formula & symmetry & system & theory & remark & result \\
\hline
NpH$_3$ & P$\bar{3}$m1 & +3.6% biaxial strain parallel to (0001) & LDA & - & density of states N(E) averaged over approximately E$_F$ ± 0.4 eV 1.378 states/eV per atom; energy relative to the unstrained structure 16.39 meV per atom; average of the two in-plane principal stresses (tension taken as positive) 7.752 GPa \\
PbIr$_2$ & Pnma & in the unit cell of Ir$_2$Sn & HSE06 & - & density of states N(E) averaged over approximately E$_F$ ± 0.4 eV 0.338 states/eV per atom \\
Sc$_{10}$Sb$_3$P$_5$Te$_2$ & Amm2 & - & r2SCAN-L & - & density of states N(E) averaged over approximately E$_F$ ± 0.4 eV 0.276 states/eV per atom \\
TaNbSi2P2 & Pm & on the lattice of TaNbAs2P2 & r²SCAN & doubtful: a control may not isolate what it is meant to, or may not be quite as described & density of states N(E) averaged over approximately E$_F$ ± 0.4 eV 0.465 states/eV per atom \\
NbTe2 & P-6m2 & -1% uniaxial strain along [1-100] & HISS & - & density of states N(E) averaged over approximately E$_F$ ± 0.4 eV 0.642 states/eV per atom \\
Sc3RhGaAl2SnGe & Pm & - & PBEsol & - & density of states N(E) averaged over approximately E$_F$ ± 0.4 eV 0.364 states/eV per atom \\
Fe$_8$Zr$_2$SiGe$_3$ & Amm2 & ferromagnetic (100) planes stacked antiferromagnetically & r²SCAN & - & density of states N(E) averaged over approximately E$_F$ ± 0.4 eV 0.728 states/eV per atom; largest local magnetic moment (spin contribution) 2.447 μ_B; energy difference E − E(FM start) 98.65 meV per Fe atom \\
W$_2$Hf$_3$Se$_9$Te & P3m1 & - & r²SCAN & - & density of states N(E) averaged over approximately E$_F$ ± 0.4 eV 0.266 states/eV per atom \\